crystal	case	theory	mixing energy relative to isostructural BiSbSeTe₂ and BiSbSTe₂ sheets [meV/atom]
Bi2Sb2SeSTe4	sheet	r²SCAN+rVV10	0.262